Ba<sub>2</sub>SnPbO<sub>6</sub> (C2/m), +1% axial strain in the [100] direction | PBEsol+D3(BJ) | calculated smallest direct gap 0.551 eV
RbIBr2 (R-3m), on the lattice of CsIBr2 | HSEsol | calculated smallest direct gap 3.239 eV
SiSn (Pmm2) | WC | calculated smallest direct gap 0.354 eV
InAl3P2Sb2 (R3m), +1.5% biaxial strain in the (0001) plane | PBEsol | volume 26.5 Å³/atom
La<sub>2</sub>Ti<sub>4</sub>PdRh<sub>3</sub> (Amm2) | optB88-vdW | calculated band gap 0.00 eV
AgCu<sub>5</sub>Sn<sub>2</sub> (Amm2) | MACE-MPA-0 (machine-learned potential) | bulk modulus 95 GPa
BaCaNi (P21/m), +2% uniaxial strain along [100], other dimensions held | r2SCAN | mean distance to the nearest neighbour 2.809 Å | shortest distance from Ni to its first shell of neighbours 2.418 Å | longest distance from Ni to its first shell of neighbours 2.418 Å
ZnN<sub>6</sub> (P2<sub>1</sub>/c), +1% (100) biaxial strain | r²SCAN+D3(BJ) | lowest optical phonon at the zone centre (negative if imaginary) 31.77 cm⁻¹
HgPbSe<sub>2</sub> (P-4m2), +1% (110) biaxial strain | HSE06 | volume 34.7 Å³/atom
SrCu<sub>2</sub>O<sub>2</sub> (I4<sub>1</sub>/amd) | HSE03 | calculated band gap 2.99 eV [expt.: band gap 3.3 eV (tetragonal, direct)]
Rb<sub>2</sub>CsKAg<sub>4</sub>Te<sub>4</sub> (C2/m) | AM05 | electron effective mass 0.07 m_e
Hg<sub>2</sub>SnPbP<sub>4</sub> (I-4) | r²SCAN+SOC | formation energy 0.06 eV/atom
CdPb<sub>3</sub>Ga<sub>4</sub>O<sub>10</sub> (P1) | GW (G0W0 from r²SCAN) | calculated smallest direct gap 3.991 eV
Sr<sub>2</sub>AuO<sub>2</sub>Br (R-3m) | PBEsol | lowest optical phonon at the zone centre (negative if imaginary) 52.95 cm⁻¹ | mean electronic relative permittivity 4.006 | long-wavelength refractive index (mean over directions) 2.001 | birefringence (extraordinary less ordinary index) -0.006
MoCu<sub>3</sub> (P4/mmm) | r2SCAN | formation energy 0.13 eV/atom
KLiS (P-6m2) | PBEsol | elastic constant C33 49.26 GPa | elastic constant C44 13.23 GPa | Poisson's ratio (Hill average) 0.232 | longitudinal speed of sound in a polycrystal 5.269 km/s | transverse speed of sound in a polycrystal 3.112 km/s | elastic Debye temperature 363.8 K